At the DFT (PBEsol) level, MgZnO2 (space group C2/c) shows an average Zn-site bond length (2 nearest neighbors) of 1.826 Å.